[HSE06@PBE] NaMgP [No. 186], (0001) in-plane biaxial strain of +0.75%: calculated band gap = 1.69 eV
[MACE-MPA-0 (machine-learned potential)] Hf2SiN4 [No. 74] (remark: without LO-TO splitting): highest zone-center phonon frequency = 765 cm-1